formula & symmetry & system & functional & remark & total spin magnetic moment of the cell [μB] & largest on-site spin moment [μB] \\
\hline
Ga7AlP4As4 & R3m & neutral As vacancy (site 1 of 4), 48-atom cell & LDA & doubtful & 0.479 & 0.042 \\
BaHfP2O8 & C2/m & As dopant on an O site (As_O) (site 3 of 3), sublattice concentration 1/32 & r2SCAN & - & 1 & 0.359 \\
SnGe11Si2 & Cm & neutral Si vacancy (site 1 of 2), 42-atom cell & LDA & - & 0.000 & 0.000 \\
Hf3ZrS4Se4 & P2/m & neutral Se vacancy (next to 1 Hf and 2 Zr), 24-atom cell & TM & doubtful: the moment doesn't fit the electron count, so bands are partly filled on this k-mesh & 1.692 & 0.262 \\
MgSn2O3 & Pmmn & neutral O vacancy (V_O) (2-fold site), 24-atom host supercell & rVV10 & doubtful: the moment doesn't fit the electron count, so bands are partly filled on this k-mesh & 0.553 & 0.013 \\
Sr2CdO3 & Immm & neutral F interstitial (F_i), 30-atom host supercell & PBEsol & - & 1 & 0.278 \\
Ba2SrPbSe4 & P2/m & neutral Ba vacancy (site 2 of 2), 32-atom cell & SOGGA & doubtful & 0.244 & 0.020 \\
Al2B5N7 & Cm & Cd dopant on an Al site (Cd_Al), sublattice concentration 1/6 & MS-B86bl & - & 0.999 & 0.194 \\